DFT (PBEsol) gives CsAuICl₂ (Fmmm) an atomic volume of 34 Å3/atom.
DFT-LDA gives a sheet of ZrSSe (P3m1) (1 layer) (remark: doubtful) a VBM depth below vacuum of 6.0 eV.
r2SCAN meta-GGA predicts that a neutral Sc-site vacancy (site 2 of 2) in YSc₆InN₈ (Cmmm) (32-atom supercell, referenced to the pure elements) (remark: doubtful: it includes the strain energy of another functional's geometry) has a defect formation enthalpy ΔH_f of 10.1 eV.
DFT-LDA predicts that a (100)-oriented ordered Hf₀.₅Ti₀.₅Si surface (Pmn2₁) (film thickness 7.4 Å) has a DOS within ~0.2 eV of E_F of 0.612 states/eV per atom.
PBE+D3(BJ) predicts that an isolated sheet of Hg₂PI (R3m) (2-layer-thick film) has an energy of cleavage of 0.3 J/m².
vdW-DF-C09 gives a S-for-N substitution (site 1 of 6) in Hf₃TaNb₂N₆ (P3m1) (16.7% S doping) a DOS within ~0.4 eV of E_F of 0.328 states/eV per atom.
HSE06 hybrid DFT gives the (100) surface of MgCd2Zn3O6 (C2) (15.2 Å film) an E_vac − E_CBM of 4.4 eV.
r2SCAN meta-GGA gives a (001)-oriented V₂B₃ surface (Cmcm) (film thickness 8.9 Å) a WF of 4.7 eV.
DFT (PBEsol) predicts that a (101̄1)-oriented germanium triphosphide surface (R3̄m) (film thickness 15.4 Å) has a WF of 4.5 eV.
DFT (PBEsol) predicts that Mg₃Sc (Imm2) has a ρ of 2.138 g/cm^3, an average nearest-neighbor distance ⟨d_NN⟩ of 3.108 angstrom, a cell parameter a of 3.108 angstrom, a unit-cell edge length b of 10.45 angstrom, a c lattice constant of 5.637 angstrom and an average distance from Sc to its 12 nearest neighbors of 3.190 angstrom.
DFT (PBEsol) predicts that CoAgAs₄ (P2₁/c) has a lowest zone-center optical phonon frequency (negative if imaginary) of 70.27 cm^-1.
AM05 gives the (001) surface of tetragonal WSi2 (I4/mmm) (15.6 Å film) a DOS within ~0.2 eV of E_F of 0.346 states/eV per atom.